Task: estimate the HSE03 result for MgZnTe2 (space group Pm) (remark: doubtful: it includes the strain energy of another functional's geometry).
Answer: E_rel (reference: Cm ordering, 58% unlike pairs) 3.455 meV per atom